Simulation summary

amorphous mixed oxide of indium, gallium and zinc in the atomic proportions 2:3:1, In atom (neighbours O at 2.10, 2.15, 2.18, 2.18, 2.25 and 2.39 Å; nearest metal Ga at 3.07 Å; 4.1 Å from the defect) at an O vacancy holding one H (charge 0; as H on metal; the missing O was bonded to 1 In and 2 Ga; nearest metals In at 2.0 Å, Zn at 2.2 Å, In at 3.1 Å, Ga at 3.2 Å and Ga at 3.2 Å) | LAK on r2SCAN geometries (remark: not checked against measurements; a learned potential made the glass; the isotropic part lacks core polarization; this form is never the stable one in HSE06) | isotropic part of the ¹¹⁵In hyperfine tensor 205 MHz | smallest-magnitude principal value of the ¹¹⁵In hyperfine tensor 199 MHz | A_mid(¹¹⁵In) (hyperfine principal value of intermediate magnitude) 200 MHz | principal ¹¹⁵In hyperfine coupling constant of greatest magnitude 215 MHz
amorphous In-Ga-Zn oxide (In:Ga:Zn = 5:1:6), O atom (bonded to 4 Zn; 3.29 Å from the defect) at an O vacancy holding one H (charge +1; as H on metal; the missing O was bonded to 1 In, 1 Ga and 1 Zn; nearest metals Ga at 1.8 Å, Zn at 2.0 Å, In at 2.5 Å, Zn at 3.3 Å and In at 3.8 Å) | LAK on r2SCAN geometries (remark: such values missed their lab check; a learned potential made the glass) | nuclear quadrupole coupling constant C_Q of ¹⁷O 2.26 MHz